{"compound": "Nb2Ni7", "space_group": "C2/m", "method": "HSE06", "remark": "doubtful: this method may have relaxed the cell to another structure than the given one", "density of states within about 0.4 eV of the Fermi energy [states/eV per atom]": 0.489}